compound  symmetry  system  method  remark  result  measured
ZrN  P63/mmc  -  GGA-PBEsol  -  average DOS within approximately ±0.2 eV of the Fermi level 0.370 states/eV per atom; mean magnitude of the group velocity on the Fermi surface 4.650 10⁵ m/s  -
CoNiGeSi(010) slab  Pmc21, #26  5.8 Å film  r2SCAN meta-GGA  -  average DOS within approximately ±0.2 eV of the Fermi level 0.405 states/eV per atom  -
Fe3Co2Ni(11-20) slab  P-3m1, #164  4.0 Å film  r2SCAN+rVV10  -  average DOS within approximately ±0.2 eV of the Fermi level 0.582 states/eV per atom; spin polarisation in the vicinity of the Fermi level -55.55 %; largest atomic spin magnetic moment 3.147 μ_B  -
orthorhombic TiNiSi(001) slab  -  13.9 Å film  GGA-PBEsol  -  average DOS within approximately ±0.2 eV of the Fermi level 0.694 states/eV per atom  -
WIrO4  Cmmm  (100) surface, 6.6 Å film  r2SCAN meta-GGA  -  average DOS within approximately ±0.2 eV of the Fermi level 0.543 states/eV per atom  -
GeAlAsSe  P4/mmm  (110) surface, 13.7 Å film  GGA-PBE  -  average DOS within approximately ±0.2 eV of the Fermi level 0.230 states/eV per atom  -
HfCoNiSi2  I-4m2  -  RPBE  -  average DOS within approximately ±0.2 eV of the Fermi level 0.651 states/eV per atom; spin polarisation in the vicinity of the Fermi level 2.61 %; largest atomic spin magnetic moment 0.398 μ_B  -
Ag3Al4(100) slab  C2/m, #12  17.2 Å film  GGA-PBEsol  -  average DOS within approximately ±0.2 eV of the Fermi level 0.408 states/eV per atom  -
MoAl2(010) slab  Cmmm, #65  12.1 Å film  r2SCAN meta-GGA  -  average DOS within approximately ±0.2 eV of the Fermi level 0.814 states/eV per atom  -
Sb  -  (0001) film, about 11 Å thick, with Sn for the outermost Sb  GGA-PBEsol  -  average DOS within approximately ±0.2 eV of the Fermi level 0.577 states/eV per atom  -
B2 HfRu(110) slab  -  9.1 Å film  GGA-PBE  -  average DOS within approximately ±0.2 eV of the Fermi level 0.571 states/eV per atom  -
Mg  Fm-3m  (001) surface, 15.8 Å film  GGA-PBE  -  average DOS within approximately ±0.2 eV of the Fermi level 0.540 states/eV per atom  -
TiVN2(110) slab  P4/mmm, #123  10.3 Å film  GGA-PBEsol  -  average DOS within approximately ±0.2 eV of the Fermi level 0.676 states/eV per atom  -
HfTaSn2S8  P2/m, #10  2D sheet, 1 layer  PBE+D3(BJ)  -  average DOS within approximately ±0.2 eV of the Fermi level 0.144 states/eV per atom  -
D022-TiGa3(100) slab  I4/mmm, #139  7.5 Å film  RPBE  -  average DOS within approximately ±0.2 eV of the Fermi level 0.722 states/eV per atom  -
bcc Mo(110) slab  -  6.7 Å film  GGA-PBE  -  average DOS within approximately ±0.2 eV of the Fermi level 1.008 states/eV per atom  -
NbWTe4  Cm, #8  2D sheet, 1 layer  vdW-DF-cx  -  average DOS within approximately ±0.2 eV of the Fermi level 0.676 states/eV per atom  -
TaW(010) slab  Cmmm, #65  13.9 Å film  RPBE  -  average DOS within approximately ±0.2 eV of the Fermi level 0.854 states/eV per atom  -
MoReS2Te2  Cm, #8  2D sheet, 1 layer  GGA-PBE  -  average DOS within approximately ±0.2 eV of the Fermi level 0.439 states/eV per atom  -
MoPt  -  (001) surface slab, about 10 Å thick ({10-10} on the underlying hexagonal axes)  GGA-PBE  -  average DOS within approximately ±0.2 eV of the Fermi level 0.923 states/eV per atom  -
PdCrSb2  P-3m1, #164  -  GGA-PBEsol  -  average DOS within approximately ±0.2 eV of the Fermi level 0.657 states/eV per atom; mean magnitude of the group velocity on the Fermi surface 5.153 10⁵ m/s; spin polarisation in the vicinity of the Fermi level -8.16 %; largest atomic spin magnetic moment 2.887 μ_B  -
TiNbGe4  Amm2  (010) surface, 3.7 Å film  GGA-PBE  -  average DOS within approximately ±0.2 eV of the Fermi level 0.734 states/eV per atom  -
PtNi3(100) slab  C2/m, #12  8.5 Å film  GGA-PBEsol  -  average DOS within approximately ±0.2 eV of the Fermi level 1.719 states/eV per atom; spin polarisation in the vicinity of the Fermi level -77.65 %; largest atomic spin magnetic moment 0.758 μ_B  -
fcc Fe  Fm-3m, #225  -  GGA-PBE  not the ground state  average DOS within approximately ±0.2 eV of the Fermi level 1.470 states/eV per atom; mean magnitude of the group velocity on the Fermi surface 3.748 10⁵ m/s; spin polarisation in the vicinity of the Fermi level 14.36 %; largest atomic spin magnetic moment 1.032 μ_B  ordered moment 0.7 μB (fcc, for Fe, metastable fcc phase)